{"formula": "2H-CuInO2", "sg": "P63/mmc", "case": "(11-20)-oriented surface, 8.4 Å thick film", "xc": "LDA+U", "electron affinity [eV]": 4.83}
{"formula": "ScInN2", "case": "(11-20)-oriented film, film thickness ~7 Å", "xc": "r²SCAN+rVV10", "electron affinity [eV]": 3.09}
{"formula": "YScO3", "sg": "P3m1", "case": "(11-20)-oriented surface, 3.5 Å thick film", "xc": "PBE", "electron affinity [eV]": 1.90}
{"formula": "wurtzite AlP", "sg": "P63mc", "case": "(10-10) surface, 13.5 Å film", "xc": "PBE", "electron affinity [eV]": 3.92}
{"formula": "HfZrO4", "sg": "P21/m", "case": "(010) surface, 7.1 Å film", "xc": "PBEsol", "electron affinity [eV]": 2.37}
{"formula": "ZrSeTe", "sg": "P3m1", "case": "2D sheet, 1-layer-thick film", "xc": "r²SCAN+D3(BJ)", "electron affinity [eV]": 4.90}
{"formula": "HfZrS4", "case": "sheet", "xc": "PBE", "electron affinity [eV]": 5.24}
{"formula": "rutile TiO2", "case": "(100)-oriented surface, 13.9 Å thick film", "xc": "HSE06", "electron affinity [eV]": 4.93, "observed": "TiO2 (rutile, P42/mnm): electron affinity = 3.9 eV (approximate)"}
{"formula": "WSSe", "sg": "Pm", "case": "2D sheet, layer count 2", "xc": "PBE0@PBE", "remark": "doubtful", "electron affinity [eV]": 3.14}
{"formula": "In2Al3P5", "sg": "Imm2", "case": "(100) surface, 6.0 Å film", "xc": "RPBE+D3(BJ)", "electron affinity [eV]": 4.82}
{"formula": "SiGeO4", "sg": "P21", "case": "(100)-oriented surface, 4.4 Å thick film", "xc": "vdW-DF", "electron affinity [eV]": 4.26}
{"formula": "vacancy-ordered double perovskite Cs2SnCl6", "sg": "Fm-3m", "case": "(111) surface, 17.9 Å film", "xc": "PBEsol", "electron affinity [eV]": 4.09}
{"formula": "K3Sb", "sg": "P63/mmc", "case": "(0001) surface, 21.4 Å film", "xc": "PBE", "electron affinity [eV]": 1.87, "observed": "K3Sb (hexagonal, P63/mmc): electron affinity = 1.6 eV (n-type photocathode)"}
{"formula": "alpha-quartz GeO2", "case": "(0001)-oriented surface, 5.7 Å thick film", "xc": "PBEsol", "electron affinity [eV]": 6.05}
{"formula": "GeSi5", "sg": "I-4m2", "case": "(100)-oriented surface, 5.8 Å slab, dangling bonds saturated with H", "xc": "HSE06@PBE", "electron affinity [eV]": 3.00}
{"formula": "HfS3", "sg": "P21/m", "case": "sheet, 1 layer", "xc": "PBE+D3(BJ)", "electron affinity [eV]": 4.83}